Computed values

crystal; case; theory; remark; trap level Et − Ev (+4/+3) [eV]; trap depth Ec − Et (+4/+3) [eV]; trap level Et − Ev (+3/+2) [eV]; trap depth Ec − Et (+3/+2) [eV]
tetragonal perovskite barium titanium oxide; Si_{i} center; DD-RSH-CAM; "the perfect host is probably unstable at 0 K; a lower state may be missing; a charge may not be stable; this method missed its lab check"; 4.25; 0.10; 4.35; 0.01